Computed values

Within LDA, tetragonal P42/nmc ZrO2 co-doped with Y on 3.12% of cation sites and Cl on 1.56% of anion sites (stress-free, one quasi-random Zr31YO63Cl cell) (remark: the same calculation in r2SCAN+rVV10 missed its lab check) is found to have an energy relative to the polar Pca21 phase of 26.4 meV per formula unit.
Within r2SCAN, nitrogen at the oxygen position paired with zirconium at the silicon position in α-quartz silica (in its lowest form at each charge) (remark: the pair may not be bound; the supercell may bias an open shell's anisotropy; not checked against measurements) is found to have a slope of the formation energy with tensile biaxial strain in the (001) plane (charge 0) of -101 meV/%, a slope of the formation energy with tensile strain under uniaxial stress along [100] (charge 0, minimum over orientations) of -79 meV/% and a slope of the formation energy with tensile strain under uniaxial stress along [100] (charge 0, maximum over orientations) of 26 meV/%.
Within r2SCAN with semicore states, an O atom (bonded to 3 In and 1 Ga at 1.93 to 2.29 Å) in amorphous In-Ga-O with In:Ga = 1:2 (defect-free, quenched sample 3) (remark: such values missed their lab check; a learned potential made the glass) is found to have a quadrupole coupling C_Q of ¹⁷O of 2.30 MHz.
P on Si's site next to Y on Hf's site in HfSiO4 in I41/amd (charge -1, spin 1/2, about C1 symmetry, nucleus: Y with 8 O at 2.22 to 2.41 Å, part of the defect, 3.79 Å from the atom with the most spin) was studied in r2SCAN on HSE06 geometries (remark: this charge is never the stable one), where its net spin on the atom (in its Voronoi cell) equals 0.001 electrons.
Within PBEsol, the band of the C-C stretch of CH3 bonded to C (2 modes per cell) at the reacting site after the step ZnEt2 → ZnEt* + Et* on clean Rh(111) (1.0 nm² cell) (remark: the product may have lower forms) is found to have a mean length of the stretching bonds of 1.511 Å.
Within PBE0-D3(BJ) on r2SCAN+rVV10 geometries, the reaction Si-OH + HBr → Si-Br + H2O of one molecule with one Si-OH bond in amorphous Si36O75H6 cell representing SiO2 with one OH per six silicon atoms (at one 1.62 Å bond picked for a low product, with the attacked Si bonded to 4 O, and the leaving O to 1 H and 1 Si at an angle of 118° to the bond) (remark: barely checked against measurements; the glass is a bond-switching model; probably about 0.2 eV too low, to judge by coupled cluster on molecules) is found to have a transition-state energy (relative to the free gas and the empty glass) of 0.72 eV and an activation barrier (from the molecule's lowest state beside the bond) of 1.31 eV.
Within DD-r2SCAN, zirconium at the yttrium position in cubic yttrium oxide (on the Y site with 6 O neighbours at a mean 2.28 Å, net spin 1 μB at charge 0 and 0 μB at charge -1, in a metastable form at charge 0) (remark: such barriers missed their lab check, and real ones can be far lower) is found to have a classical capture barrier from the configuration-coordinate curves (electron capture at charge 0) of 0.03 eV and a Marcus capture barrier (electron capture at charge 0) of 0.03 eV.
Within r2SCAN on r2SCAN+rVV10 geometries, an S atom (bonded to 6 F) of intact adsorbed SF6 on bare m-ZrO2(-111) surface (coverage 0.75 per nm²) is found to have a Bader charge of S (ground state) of 3.99 e.
Al-terminated θ-CuAl2(001) with subsurface interstitial O (the most weakly bound atom of an adsorbed layer of 5.5 O atoms/nm² (4 per cell), with the others left on the surface, most stable site 2.15 to 5 Å deep) was studied in RPBE on rescaled rev-vdW-DF2 geometries (remark: the same calculation in rev-vdW-DF2 missed its lab check on pure metals), where its energy relative to O on the surface equals 1.20 eV.
a single Pd adatom at an A step (with a square microfacet) of Pt(111) was studied in r2SCAN+rVV10 (remark: this method missed its lab check on barriers; the slab's magnetism may be an artefact), where its hopping barrier on the upper terrace equals 0.229 eV, its hopping barrier along the step's foot equals 0.650 eV, its barrier for descending the step by a hop, from its upper edge equals 0.541 eV, its Ehrlich-Schwoebel barrier by a hop (descent saddle less terrace saddle) equals 0.177 eV, its barrier for descending the step by exchange, from its upper edge equals 0.623 eV and its Ehrlich-Schwoebel barrier by exchange (descent saddle less terrace saddle) equals 0.259 eV.
Within PBEsol on r2SCAN+rVV10 geometries, a free-standing (100) slab of tetragonal (P42/nmc) Hf0.5Zr0.5O2 with 8 cation layers (indexed on a 3.6 × 3.6 × 5.2 Å cell, Hf and Zr in alternate planes, with 1 NH3 taken up on each face per 37 Å² cell) (remark: not checked against measurements; it may have no barrier to the lower form; sensitive to the arrangement of H; only metastable) is found to have a magnitude of the difference between its faces' vacuum levels of 0.00 eV.
Within r2SCAN on HSE06 geometries, palladium at the hafnium position in m-hafnium oxide (charge +1, spin 1/2, about C1 symmetry, nucleus: Hf with 7 O at 2.04 to 2.32 Å, 2.32 Å from the atom with the most spin) is found to have a net spin on the atom (in its Voronoi cell) of -0.010 electrons.